Computed values

Compound; Space group; System; Method; Remark; Result
La4NiPt3Sn2; Cm; +2% biaxial strain in the (010) plane, other dimensions held; r2SCAN; -; "mean distance to the nearest neighbour 2.865 Å; shortest distance from Sn to its first shell of neighbours 2.734 Å; longest distance from Sn to its first shell of neighbours 3.022 Å"
Ni3IrY2; R-3m; -; PBEsol; -; energy of formation -0.56 eV per atom
Al2Ag4La; I4/mmm; -; r2SCAN; -; "density 7.690 g/cm³; mean distance to the nearest neighbour 2.788 Å; lattice constant a 7.027 Å; lattice constant c 5.460 Å; mean distance from the Ag site to its 9 nearest neighbours 2.882 Å"
carbon bisulfide; Pbcn; -; rev-vdW-DF2; -; hole mass (harmonic mean over directions) 1.094 m_e
SnBi2CaO6; P-6m2; -; SevenNet-l3i5 (machine-learned potential); without LO-TO splitting; top optical phonon 619 cm⁻¹
MnGeSb2O8; Cmmm; -; HSE06; not the ground state; energy of formation -1.54 eV per atom
Pd3Ti3GeSi2; Imm2; -; TPSS; -; median energy of the optical transitions 2.388 eV
Sn2VS3Te2Se; Cm; constrained to the TaSn2S3Te2Se lattice; r²SCAN+rVV10; -; "spin polarisation near the Fermi level 36.01 %; largest spin moment on one atom 1.419 μB"
Al2AgPd6; Fmmm; constrained to the Pd6CuAl2 lattice; r²SCAN+rVV10; -; calculated band gap 0.00 eV
GaMn6Ge; P4/mmm; -; rVV10; not the ground state; "density of states within about 0.2 eV of the Fermi level 1.260 states/eV per atom; spin polarisation near the Fermi level 42.18 %; shear modulus (Hill average) 59.47 GPa; Young's modulus (Hill average) 160.0 GPa; elastic constant C11 213.3 GPa; elastic constant C12 147.1 GPa"
Zn4BeS3Se2; I-4m2; -; PET-MAD-S 1.6 (machine-learned potential); -; energy of formation -0.97 eV per atom
Mo2ZrSe4Te2; P3m1; -; rev-vdW-DF2; -; density of states within about 0.2 eV of the Fermi level 0.495 states/eV per atom
W5V3; Im-3m; -2.4% [111] uniaxial strain; MACE-MPA-0 (machine-learned potential); -; "energy relative to the unstrained cell 6.351 meV/atom; uniaxial stress, positive in tension -5.795 GPa"
Nb2CSb MAX phase; -; -; PET-OMat-S (machine-learned potential); -; energy of formation -0.43 eV per atom
NiFe2B2; P4/mbm; -; PBEsol; -; bulk modulus 254 GPa
InSc5N6; P2/m; -; PET-MAD-S 1.6 (machine-learned potential); without LO-TO splitting; top optical phonon 655 cm⁻¹